1. Mn3Mo (Immm, orthorhombic), (001)-plane biaxial strain: -2.4%, cell clamped out of plane: DFT-PBEsol (remark: without LO-TO splitting) maximum zone-center phonon frequency (no LO-TO splitting) 322 cm-1
2. Zr2CuSn (P4/mmm): optPBE-vdW (remark: without LO-TO splitting) maximum zone-center phonon frequency (no LO-TO splitting) 230 cm-1
3. Mg2Cd3S3Te2 (R3m, rhombohedral), ε_[11-20] = -0.8%, uniaxial: PET-OMat-S+D3(BJ) (machine-learned potential) (remark: without LO-TO splitting) maximum zone-center phonon frequency (no LO-TO splitting) 370 cm-1
4. ZrInSb2 (Amm2, orthorhombic): PET-OMat-S (machine-learned potential) (remark: without LO-TO splitting) maximum zone-center phonon frequency (no LO-TO splitting) 168 cm-1
5. RbSnInBr4Cl2 (C2, monoclinic), (001) plane strained biaxially by -1.6%: DFT (r2SCAN) (remark: without LO-TO splitting) maximum zone-center phonon frequency (no LO-TO splitting) 237 cm-1
6. Cs2MoOF5 (I4mm): DFT-PBEsol (remark: without LO-TO splitting) maximum zone-center phonon frequency (no LO-TO splitting) 936 cm-1
7. SiH3I (Cmc21), at 4 GPa: HSE06+D3 (remark: without LO-TO splitting) maximum zone-center phonon frequency (no LO-TO splitting) 2334 cm-1
8. Ga3Al2N4Sb (R3m, rhombohedral): DFT (r2SCAN) (remark: without LO-TO splitting) maximum zone-center phonon frequency (no LO-TO splitting) 797 cm-1
9. Zr2MoAu (P4/mmm, tetragonal): PET-OMAD-S (machine-learned potential) (remark: without LO-TO splitting) maximum zone-center phonon frequency (no LO-TO splitting) 228 cm-1
10. MnPtAg (I4mm, tetragonal): DFT-PBEsol (remark: without LO-TO splitting) maximum zone-center phonon frequency (no LO-TO splitting) 213 cm-1
11. KHSe (R3m, rhombohedral): PET-OMAD-S (machine-learned potential) (remark: without LO-TO splitting) maximum zone-center phonon frequency (no LO-TO splitting) 2247 cm-1
12. LiRhSe2 (R3m, rhombohedral): PET-MAD-S 1.6+D3(BJ) (machine-learned potential) (remark: without LO-TO splitting) maximum zone-center phonon frequency (no LO-TO splitting) 440 cm-1
13. WPtAl (P4/nmm): PET-OMat-S (machine-learned potential) (remark: without LO-TO splitting) maximum zone-center phonon frequency (no LO-TO splitting) 301 cm-1
14. Mg2YNbO6 (R3, rhombohedral): SevenNet-0 (machine-learned potential) (remark: without LO-TO splitting) maximum zone-center phonon frequency (no LO-TO splitting) 707 cm-1
15. Ni5AuSn6 (R-3, rhombohedral), (0001) plane strained biaxially by -1.5%: DFT (r2SCAN) (remark: without LO-TO splitting) maximum zone-center phonon frequency (no LO-TO splitting) 247 cm-1
16. Sn5CdS6 (C2/m): DFT-PBEsol (remark: without LO-TO splitting) maximum zone-center phonon frequency (no LO-TO splitting) 228 cm-1